{"compound": "(100)-oriented Y3PSb2 surface", "space_group": "I4/mmm", "system": "t_film = 8.4 Å", "method": "HLE17", "work function [eV]": 4.45}
{"compound": "SrPtAl2Si", "space_group": "I4mm", "method": "r2SCAN", "volume [Å³ per atom]": 19.6}
{"compound": "PdAuIn2", "space_group": "P-3m1", "method": "r2SCAN+SOC", "density of states within about 0.2 eV of the Fermi level [states/eV per atom]": 0.401, "mean Fermi velocity [10⁵ m/s]": 9.315}
{"compound": "Sc3Ga", "space_group": "Pm-3m", "method": "HSE06", "density of states within about 0.4 eV of the Fermi level [states/eV per atom]": 1.157}
{"compound": "(010)-oriented Hg3SSe2 surface", "space_group": "Cc", "system": "t_film = 19.3 Å", "method": "HSEsol", "computed band gap [eV]": 0.57}
{"compound": "AuCu4Zn4", "space_group": "I4/mmm", "method": "WC", "density of states within about 0.4 eV of the Fermi level [states/eV per atom]": 0.268}
{"compound": "ordered Cd0.2Zn0.8S", "space_group": "Cm", "system": "neutral Cd_Zn center (site 1 of 4), supercell size: 30 atoms, reference: pure elements", "method": "r2SCAN+D4", "formation energy [eV]": 0.49}
{"compound": "MoVPt2Se8", "space_group": "P2", "method": "r2SCAN+rVV10", "remark": "doubtful", "lattice constant a [Å]": 5.973, "lattice constant b [Å]": 6.940, "lattice constant c [Å]": 6.223, "density [g/cm³]": 7.524, "mean distance to the nearest neighbour [Å]": 2.463, "β of the conventional cell [°]": 90.15}